Computed values

When GaP (F-43m) with 6.25% of the Ga atoms replaced by Mg (1.5×10²¹ cm⁻³) (periodic array of neutral dopants, at the undoped r2SCAN lattice) is calculated with r²SCAN (remark: not checked against measurements), the mean stress-free linear lattice strain is 0.355 %, the (Δa/a)/N_dopant is 2.30 Å³ and the theoretical lattice-strain component of ΔEg upon doping is 0.018 eV.